{"formula": "Ni2TaTe2Se", "sg": "P2_1/m, no. 11", "xc": "r2SCAN+rVV10", "Te 5p PDOS per atom integrated over occupied states": 4.2, "centre of gravity of the occupied Te 5p states with respect to the Fermi energy [eV]": -3.47, "Se 4p PDOS per atom integrated over occupied states": 4.4, "centre of gravity of the occupied Se 4p states with respect to the Fermi energy [eV]": -3.97}
{"formula": "Rb6I3Br2Cl", "sg": "C2/m, no. 12", "xc": "r2SCAN+SOC", "r2SCAN E_g w/ SOC [eV]": 4.13}
{"formula": "ZnCu2Nb", "sg": "P4/mmm, no. 123", "xc": "r2SCAN", "stiffness matrix element C11 [GPa]": 184, "stiffness matrix element C12 [GPa]": 140, "stiffness matrix element C13 [GPa]": 134, "stiffness matrix element C33 [GPa]": 188, "stiffness matrix element C44 [GPa]": 105, "stiffness matrix element C66 [GPa]": 43.5}
{"formula": "AuPt3B", "sg": "C2/m, no. 12", "xc": "r2SCAN", "interband ε_2 at 3 eV": 11, "interband ε_2 at 5 eV": 8.1}
{"formula": "Al2Pt9Ti", "sg": "P4/mmm, no. 123", "xc": "r2SCAN", "Ti 3d PDOS per atom integrated over occupied states": 2.8, "centre of gravity of the occupied Ti 3d states with respect to the Fermi energy [eV]": -3.09, "Pt 5d PDOS per atom integrated over occupied states": 8.9, "centre of gravity of the occupied Pt 5d states with respect to the Fermi energy [eV]": -3.73, "Al 3p PDOS per atom integrated over occupied states": 2.1, "centre of gravity of the occupied Al 3p states with respect to the Fermi energy [eV]": -5.08}
{"formula": "VGa", "sg": "P21/m", "xc": "r2SCAN", "average net Bader charge per V atom [e]": 0.61, "average net Bader charge per Ga atom [e]": -0.61}
{"formula": "PbYH", "sg": "P-6m2, no. 187", "xc": "r2SCAN", "lightness in the CIE L*a*b* color space": 76, "CIE 1976 a* coordinate": -2, "CIE b*": -5, "C* (CIELAB color)": 5}
{"formula": "YScB4", "sg": "P6/mmm", "xc": "r2SCAN", "average Bader volume per Y atom [Å³]": 13.3, "average Bader volume per Sc atom [Å³]": 9.4, "average Bader volume per B atom [Å³]": 10.9}
{"formula": "Pa2RbSe5", "sg": "Immm, no. 71", "xc": "r2SCAN+rVV10", "absolute local spin moment on Pa including SOC [μ_B]": 0.45}
{"formula": "ErDyCl6", "sg": "C2, no. 5", "xc": "r2SCAN+rVV10", "E_form [eV per atom]": -2.68}
{"formula": "GaAl2P3", "sg": "Cc", "xc": "r2SCAN", "electron eff. mass (4° off the (100) normal) [m_0]": 0.35, "effective mass of electrons along the crystallographic b axis [m_0]": 0.36, "effective mass of electrons at an angle of 4° to the crystallographic c axis [m_0]": 0.38}
{"formula": "TlNa3K2Cl6", "sg": "C2/m, no. 12", "xc": "r2SCAN+rVV10", "calculated E_gap [eV]": 4.02}
{"formula": "TiBa3O5", "sg": "I4/mcm, no. 140", "xc": "r2SCAN", "average net Bader charge per Ba atom [e]": 1.55, "average net Bader charge per Ti atom [e]": 2.13, "average net Bader charge per O atom [e]": -1.35}
{"formula": "K2As2Se3S", "sg": "P1, no. 1", "xc": "r2SCAN+rVV10", "atomic volume [Å^3/atom]": 29.7}
{"formula": "Mg2RhSi", "sg": "P63/mmc", "xc": "r2SCAN", "interband ε_2 at 0.5 eV": 1.5, "interband ε_2 at 0.75 eV": 18, "interband ε_2 at 1 eV": 21, "interband ε_2 at 1.25 eV": 17, "interband ε_2 at 1.5 eV": 13, "interband ε_2 at 2 eV": 15}
{"formula": "NbRb2O3F", "sg": "I4mm, no. 107", "xc": "r2SCAN", "atomic volume [Å^3/atom]": 16.6}